{"compound": "elementary step CH₂CHCH* + * → CHCHCH* + H* on RuAl(100) with Al termination", "method": "rev-vdW-DF2", "remark": "not checked against measurements", "reaction energy (each species adsorbed separately) [eV]": 0.11}
{"compound": "elementary step cyclo[CH(SiI)CHCHCHCH]* → cyclo[CH(Si)CHCHCHCH]* + I* over Si-terminated IrSi(011) (lattice parameters b < a < c)", "method": "RPBE//rev-vdW-DF2", "remark": "not checked against measurements", "reaction energy (each species adsorbed separately) [eV]": -0.24}
{"compound": "gaseous AlCl2(NMe3)", "system": "name: dichloro(trimethylamine)aluminium", "method": "ωB97X-D3(BJ)", "Hirshfeld charge on the Al atom [e]": 0.22, "Hirshfeld charge on each Cl atom [e]": -0.27, "Hirshfeld charge on the trimethylamine ligand [e]": 0.31, "Hirshfeld spin population on the Al atom": 0.74, "Hirshfeld spin population on each Cl atom": 0.07, "Hirshfeld spin population on the trimethylamine ligand": 0.11}
{"compound": "SiO₂/4H-SiC (polar faces, model 2)", "system": "O atom (bonded to 2 Si at 1.61 Å with an angle of 138°; 5.4 Å into the amorphous SiO2 from the interface at the C face (000-1) of 4H-SiC) in a stack", "method": "PBEsol ΔSCF on HSE06 geometries", "remark": "atoms' shifts narrowly missed their lab check; one small model of the interface", "core-level O 1s binding-energy shift (relative to the mean line inside the amorphous SiO2) [eV]": -0.13, "initial-state part of the O 1s shift (relative to the mean line inside the amorphous SiO2) [eV]": -0.12, "final-state (screening) part of the O 1s shift (relative to the mean line inside the amorphous SiO2) [eV]": -0.01}
{"compound": "the reaction CHNH* → HCN* + H* on Mo(321)", "method": "r2SCAN+rVV10//rev-vdW-DF2", "remark": "the same calculation in rev-vdW-DF2 missed its lab check", "activation barrier from the adsorbed reactant [eV]": 1.26}
{"compound": "gas-phase dissociative ionization e⁻ + Mo(iPr)F5 → Mo(iPr)F4⁺ (as loosely held pieces) + F + 2 e⁻", "method": "PBE0-D3(BJ)//ωB97X-D3(BJ)", "remark": "not checked against measurements; a ground state's spin is unsure; DFT may falsely share the charge between the ion's pieces", "thermochemical threshold energy at 0 K [eV]": 11.90}
{"compound": "amorphous InGaZnO4 of low density (5.24 g/cm³)", "system": "H atom (neighbours Ga at 1.60 Å (which has 3 O); nearest O at 2.80 and 2.90 Å) at an O vacancy holding one H (charge +1; as H on metal; the missing O was bonded to 2 In and 1 Ga; nearest metals Ga at 1.8 Å, In at 2.3 Å, In at 2.4 Å, Ga at 3.3 Å and In at 3.4 Å)", "method": "HSE06 on r2SCAN geometries", "remark": "such values missed their lab check, which had only other elements; a learned potential made the glass", "quadrupole coupling C_Q of ²H [MHz]": 0.069, "field-gradient asymmetry η": 0.03}
{"compound": "a-SiO₂ with a surface OH coverage of 4.1 per nm²", "system": "Mo(C6H6)2 adsorbed on a full inhibitor layer of bis(dimethylamino)dimethylsilane (bound by SiMe2(NMe2)2 + H* → SiC4H12N* + C2H7N; 2.1 per nm²), 1.45 nm² surface unit cell", "method": "r2SCAN+rVV10", "remark": "not checked against measurements; a structure isn't fully relaxed; one patch of a glass that a learned potential made; the slab has a lower form", "molecular adsorption energy (negative if bound) [eV]": -0.72}
{"compound": "Ru", "space_group": "P6₃/mmc", "system": "freestanding (0001) thin film (t = 0.43 nm), 2-monolayer film, J ∥ [1-100], 300 K", "method": "RPBE on rescaled r2SCAN geometries", "remark": "not checked against measurements", "ballistic conductance per width (Fermi level shifted by -0.2 eV) [G₀/nm]": 9.47, "ballistic conductance per width (Fermi level shifted by -0.1 eV) [G₀/nm]": 9.66, "ballistic conductance per width (Fermi level shifted by +0.1 eV) [G₀/nm]": 9.34, "ballistic conductance per width (Fermi level shifted by +0.2 eV) [G₀/nm]": 11.9}
{"compound": "In3AlAs4", "space_group": "P-43m", "system": "Y on In's site, an ordered alloy", "method": "r2SCAN+rVV10", "Bader charge of the Y atom (defect charge 0) [e]": 1.82}
{"compound": "polar orthorhombic (Pca21) ZrO₂ with Be on 3.12% of the cation sites and compensating vacancies on 1.56% of the O sites", "system": "film orientation (111), biaxial strain -2%, alloy model: one Zr₃₁BeO₆₃ SQS, domain state: single, tensor axes: 1 = long axis, 3 = P direction from the fluorite reference", "method": "LDA", "remark": "not checked against measurements", "elastic constant C11 [GPa]": 406, "elastic constant C22 [GPa]": 379, "elastic constant C33 [GPa]": 327, "elastic constant C23 [GPa]": 127, "elastic constant C13 [GPa]": 141, "elastic constant C12 [GPa]": 183}
{"compound": "antipolar o-HfO₂ (Pbca)", "system": "epitaxial constraint: polar phase (001), biaxial strain +1%, orientation chosen by lowest energy for this phase", "method": "r2SCAN+rVV10", "mean Bader charge of Hf [e]": 2.73, "mean Bader charge of O [e]": -1.37}
{"compound": "Al₃Ta deposition by thermal ALD with successive exposures of aluminum-terminated Al₃Ta(110) to TaBr₅, Al(N(CH₃)₂)3 and H₂", "system": "doses: 10 Pa for 2 s then 100 Pa for 10 s then 100 Pa for 10 s, with 5 s purges", "method": "a mean-field microkinetic model on rev-vdW-DF2 (worse than guessing on published processes)", "remark": "this model missed its lab check; saturation is unsure, as dense layers rebuild the surface; by-products leave only because the model's crowding weakens their binding; growth, with solid TaN favoured; the amount may depend on the film's assumed reach; the co-reactant alone keeps depositing its own metal", "net Al growth per cycle (300 °C) [atoms/nm²]": 3.5, "net Ta growth per cycle (300 °C) [atoms/nm²]": 1.1}
{"compound": "TiCl4 adsorbed on hydroxylated wurtzite ZnO(0001), with 5.6 bridging OH per nm²", "system": "coverage 0.92 per nm², intact", "method": "r2SCAN+rVV10", "remark": "the slab has an unscreened polarization field; a bond of the surface opens", "shortest bond from adsorbate Cl to surface Zn [Å]": 2.38, "shortest bond from adsorbate Ti to surface O [Å]": 1.68, "largest change in Ti-Cl bond length on adsorption [Å]": 0.351}
{"compound": "h-BN", "system": "substitutional Si impurity at the B site (SiB)", "method": "r2SCAN+rVV10", "distance from the Si atom to its nearest neighbour, N (charge +1) [Å]": 1.65, "displacement of the Si atom from the lattice site (charge +1) [Å]": 0.82, "distance from the Si atom to its nearest neighbour, N (charge 0) [Å]": 1.67, "displacement of the Si atom from the lattice site (charge 0) [Å]": 0.55, "distance from the Si atom to its nearest neighbour, N (charge -1) [Å]": 1.72, "displacement of the Si atom from the lattice site (charge -1) [Å]": 0.88}
{"compound": "amorphous Si₃N₄ film surface with NH₂ and NH site densities of 4.3 and 4.3 nm⁻², respectively", "system": "reaction N-H* + MoO2Cl2 → N-MoO2Cl* + HCl at a full inhibitor layer of pivalic acid (bound by tBuCOOH + NH2* → C5H9O2* + NH3; 3.4 per nm²), less one molecule per cell,, surface cell area 1.16 nm², p = 10 Pa", "method": "transition-state theory on rev-vdW-DF2//r2SCAN+rVV10", "remark": "not checked against measurements; its edge-sharing tetrahedra may be unusually reactive; one patch of a glass that a learned potential made; the slab has a lower form; with estimated vibrations", "log10 of the net rate per site in s⁻¹, ignoring competing reactions (250 °C)": -7.0, "log10 of the net rate per site in s⁻¹, ignoring competing reactions (400 °C)": -5.9, "log10 of the net rate per site in s⁻¹, ignoring competing reactions (550 °C)": -5.1}